| compound | symmetry | system | functional | result |
|---|---|---|---|---|
| CdSiCS | P3m1, No. 156 | -1% [0001] uniaxial strain | DFT (PBEsol) | lattice parameter a 3.340 Å; cell parameter along the c axis 6.344 Å; mass per unit volume 5.000 g/cm^3; avg. NN distance rNN 2.076 Å; shortest C–neighbor distance in the first coordination shell 1.980 Å; maximum distance from C to its first-shell neighbors 2.183 Å |
| Sn2GeSiO8 | P2/m, No. 10 | - | DFT (PBE) | CBM effective mass 0.21 m₀ |